First-principles data

formula	space group	theory	result
TiRh4Zn3	P4/mmm	r2SCAN	stiffness matrix element C11 330 GPa; stiffness matrix element C12 122 GPa; stiffness matrix element C13 161 GPa; stiffness matrix element C33 285 GPa; stiffness matrix element C44 105 GPa; stiffness matrix element C66 66.5 GPa
Zr2CoP	Amm2	r2SCAN	stiffness matrix element C44 90.7 GPa; stiffness matrix element C55 93.9 GPa; stiffness matrix element C66 123 GPa
Zn2Cr3O8	P-1	r²SCAN+U	stiffness matrix element C24 -0.4 GPa; stiffness matrix element C25 19.6 GPa; stiffness matrix element C26 2.3 GPa; stiffness matrix element C34 -1.2 GPa; stiffness matrix element C35 8.9 GPa; stiffness matrix element C36 -3.7 GPa
C10H8F3LiN4O	P-1	r²SCAN+rVV10	stiffness matrix element C44 3.9 GPa; stiffness matrix element C55 9.6 GPa; stiffness matrix element C66 6.5 GPa; stiffness matrix element C14 0.6 GPa; stiffness matrix element C15 -7.8 GPa; stiffness matrix element C16 -0.4 GPa